DFT results

1. amorphous mixed oxide of indium, gallium and zinc in the atomic proportions 10:1:1, In atom (bonded to 6 O; 2.57 Å from the defect) at interstitial H (charge -1; as H on metal; nearest metals In at 1.9 Å, In at 2.2 Å, In at 2.6 Å, In at 3.2 Å and In at 3.3 Å): r2SCAN (remark: not checked against measurements; a learned potential made the glass; usually not the lowest form at this charge; without the cell's charged background, about 0.2 eV higher per unit of positive charge; with the core hole its sign may differ) initial-state In 1s binding-energy shift (relative to its element's mean in the defect-free film) -0.07 eV, initial-state In 1s binding-energy shift (relative to the same atom without the defect) 0.07 eV
2. the reaction chain-C6* → CCCCC* + C* on Al/Ir-terminated IrAl(110), chain-C6: a chain of bare carbon atoms: rev-vdW-DF2 (remark: this method missed its lab check) activation barrier from the adsorbed reactant 1.98 eV